Calculated properties

| Formula | Functional | C-H distance in the transition state (breaking bond) [Å] | Magnitude of the transition state's imaginary frequency (rigid slab) [cm-1] | Net Bader charge on the adsorbate in the transition state [e] | Zero-point correction to the forward barrier [eV] |
|---|---|---|---|---|---|
| dissociation of adsorbed CCHCHCO into adsorbed CCCHCO and H on Mo(110) | rev-vdW-DF2 | 1.53 | 999 | -2.24 | -0.19 |